First-principles data

[HSE06 on r2SCAN geometries] a-InGaZnO₄, Ga atom (neighbours O at 1.75, 1.76 and 1.79 Å; nearest metal Ga at 3.04 Å; 2.08 Å from the defect) at an O vacancy (charge +2; the missing O was bonded to 2 Ga and 1 Zn; nearest metals Zn at 1.9 Å, Ga at 2.1 Å, Ga at 2.7 Å, In at 3.6 Å and Ga at 3.8 Å) (remark: such values missed their lab check; a learned potential made the glass; includes a lasting rearrangement of the glass): ⁷¹Ga NMR quadrupolar coupling parameter C_Q = 68.7 MHz, EFG asymmetry parameter η = 0.20